According to r2SCAN, Al4 Ir1 Ni1 Sc2 (Amm2) has a Drude plasma frequency of 3.95 eV, a root-mean-square Fermi velocity of 4.17 ×10⁵ m/s, an interconnect figure of merit ρλ of 14.5 ×10⁻¹⁶ Ω m², a smallest intraband plasma frequency of 3.20 eV, a maximum plasma energy ħω_p of 4.74 eV and a best-axis ρλ of 11.0 ×10⁻¹⁶ Ω m². At the r2SCAN level, Ga1 Ir1 Mo1 (I4mm) shows a Drude plasma frequency of 4.17 eV, a root-mean-square Fermi velocity of 3.73 ×10⁵ m/s, an interconnect figure of merit ρλ of 12.7 ×10⁻¹⁶ Ω m², a smallest intraband plasma frequency of 3.18 eV, a maximum plasma energy ħω_p of 4.59 eV and a best-axis ρλ of 10.3 ×10⁻¹⁶ Ω m². At the r2SCAN level, Co1 Ga2 La1 (Cmcm) shows a Drude plasma frequency of 3.64 eV, a root-mean-square Fermi velocity of 4.17 ×10⁵ m/s, an interconnect figure of merit ρλ of 16.5 ×10⁻¹⁶ Ω m², a smallest intraband plasma frequency of 3.55 eV, a maximum plasma energy ħω_p of 3.70 eV and a best-axis ρλ of 15.3 ×10⁻¹⁶ Ω m². At the r²SCAN+rVV10 level, Na2CeThTe4 (P2/m) shows a Drude plasma frequency of 1.86 eV, a root-mean-square Fermi velocity of 2.49 ×10⁵ m/s, an interconnect figure of merit ρλ of 39.8 ×10⁻¹⁶ Ω m², a smallest intraband plasma frequency of 1.63 eV, a maximum plasma energy ħω_p of 2.12 eV and a best-axis ρλ of 31.5 ×10⁻¹⁶ Ω m². At the r2SCAN level, MoRhPt (Imm2) shows a Drude plasma frequency of 6.64 eV, a root-mean-square Fermi velocity of 6.55 ×10⁵ m/s, an interconnect figure of merit ρλ of 7.65 ×10⁻¹⁶ Ω m², a smallest intraband plasma frequency of 4.55 eV, a maximum plasma energy ħω_p of 8.64 eV and a best-axis ρλ of 4.44 ×10⁻¹⁶ Ω m². At the r2SCAN level, Ag1 Bi1 Pd3 (P2₁/m) shows a Drude plasma frequency of 4.65 eV, a root-mean-square Fermi velocity of 5.82 ×10⁵ m/s, an interconnect figure of merit ρλ of 13.8 ×10⁻¹⁶ Ω m², a smallest intraband plasma frequency of 4.09 eV, a maximum plasma energy ħω_p of 5.23 eV and a best-axis ρλ of 11.5 ×10⁻¹⁶ Ω m². At the r2SCAN level, Ca4 Ir2 Mg3 (C2/m) shows a Drude plasma frequency of 3.17 eV, a root-mean-square Fermi velocity of 4.31 ×10⁵ m/s, an interconnect figure of merit ρλ of 22.9 ×10⁻¹⁶ Ω m², a smallest intraband plasma frequency of 2.66 eV, a maximum plasma energy ħω_p of 3.49 eV and a best-axis ρλ of 18.9 ×10⁻¹⁶ Ω m². According to r2SCAN, Al1 La2 Li3 Sn4 (P-4m2) has a Drude plasma frequency of 2.24 eV, a root-mean-square Fermi velocity of 7.00 ×10⁵ m/s, an interconnect figure of merit ρλ of 77.9 ×10⁻¹⁶ Ω m², a smallest intraband plasma frequency of 1.02 eV, a maximum plasma energy ħω_p of 2.65 eV and a best-axis ρλ of 58.2 ×10⁻¹⁶ Ω m². According to r²SCAN+rVV10, Eu1 La1 Te4 (P4mm) has a Drude plasma frequency of 4.09 eV, a root-mean-square Fermi velocity of 5.41 ×10⁵ m/s, an interconnect figure of merit ρλ of 24.3 ×10⁻¹⁶ Ω m², a smallest intraband plasma frequency of 0.70 eV, a maximum plasma energy ħω_p of 4.98 eV and a best-axis ρλ of 16.8 ×10⁻¹⁶ Ω m². At the r2SCAN level, As1 Co1 Te1 (Pmn2₁) shows a Drude plasma frequency of 1.70 eV, a root-mean-square Fermi velocity of 3.60 ×10⁵ m/s, an interconnect figure of merit ρλ of 66.3 ×10⁻¹⁶ Ω m², a smallest intraband plasma frequency of 1.42 eV, a maximum plasma energy ħω_p of 2.00 eV and a best-axis ρλ of 53.2 ×10⁻¹⁶ Ω m². According to r2SCAN, Al2 Ga2 Hf3 (Immm) has a Drude plasma frequency of 4.32 eV, a root-mean-square Fermi velocity of 6.71 ×10⁵ m/s, an interconnect figure of merit ρλ of 18.0 ×10⁻¹⁶ Ω m², a smallest intraband plasma frequency of 2.40 eV, a maximum plasma energy ħω_p of 6.53 eV and a best-axis ρλ of 8.12 ×10⁻¹⁶ Ω m². At the r²SCAN+rVV10 level, Ce3 K3 Se8 Sn1 (R-3m) shows a Drude plasma frequency of 1.20 eV, a root-mean-square Fermi velocity of 1.24 ×10⁵ m/s, an interconnect figure of merit ρλ of 113 ×10⁻¹⁶ Ω m², a smallest intraband plasma frequency of 0.25 eV, a maximum plasma energy ħω_p of 1.45 eV and a best-axis ρλ of 76.8 ×10⁻¹⁶ Ω m².